DFT results

When ScRhTe (F-43m) is calculated with DFT-HSE06, the theoretical least direct gap is 1.06 eV.

We ran DFT-HSE06 on Na2MgGeTe4 (I-42m) and found that its theoretical least direct gap is 0.95 eV.

We ran DFT-HSE06 on TlGe$_{3}$SbTe$_{5}$ (Cm) and found that its theoretical least direct gap is 0.45 eV.

We ran DFT-HSE06 on Cs3OCl (Pnma) and found that its theoretical least direct gap is 2.91 eV.

We ran DFT-HSE06 on Sr$_{3}$Al$_{3}$N$_{5}$ (P-1) and found that its theoretical least direct gap is 3.55 eV and its theoretical band gap with spin-orbit coupling is 3.34 eV.

When Bi$_{2}$S$_{6}$O$_{21}$ (P-1) is calculated with DFT-HSE06, the theoretical least direct gap is 5.98 eV.

We ran DFT-HSE06 on Cd2SnSiP4 (I-4) and found that its theoretical least direct gap is 1.96 eV.

We ran DFT-HSE06 on Cs$_{3}$AuPb$_{4}$ (Pmmn) and found that its theoretical least direct gap is 1.19 eV and its theoretical band gap with spin-orbit coupling is 0.89 eV.